DFT results

DFT (PBEsol) predicts that Sc<sub>3</sub>Ni<sub>3</sub>LiZn<sub>2</sub>Al<sub>3</sub> in Imm2, No. 44 has an enthalpy of formation of -0.5 eV per atom. HSE06 hybrid DFT predicts that Sc<sub>8</sub>Hf<sub>2</sub>Zr in P-1, No. 2 (remark: doubtful: it includes the strain energy of another functional's geometry) has an enthalpy of formation of 0.1 eV per atom.